With r2SCAN meta-GGA, we obtain for a W_Mo-O_S pair in 2H-MoS₂ (2H polytype, experimental lattice constants, charge state 0) a QTAIM charge of a single S atom 2.4 Å away from the defect centre of -0.63 e, an average net Bader charge of 2 molybdenum atoms at a distance of 2.4 Å from the defect centre of 1.38 e, an average net Bader charge of 2 sulfur atoms at a distance of 2.6 Å from the defect centre of -0.65 e, an average net Bader charge of 2 sulfur atoms at a distance of 3.2 Å from the defect centre of -0.65 e, an average net Bader charge of 2 molybdenum atoms at a distance of 3.3 Å from the defect centre of 1.25 e and an average net Bader charge of 2 sulfur atoms at a distance of 3.4 Å from the defect centre of -0.63 e.